Computed values

Crystal	Space group	Theory	Result
BaCu3PSe5	P1	r2SCAN	ρ_calc 5.19 g/cm3; ΔE vs. competing phases 57 meV atom⁻¹; cohesive energy (E_coh) 3.62 eV per atom; N(E_F) 0.29 per eV per atom
Sr3Al3TaSi2O14	P321	r2SCAN	E_form -3.3 eV per atom